Computed values

[r²SCAN] Ba2Au3Ge [Pmm2, No. 25]: reflectance (450 nm) = 44 %, reflectance (550 nm) = 43 %, reflectance (633 nm) = 54 %, reflectance (650 nm) = 54 %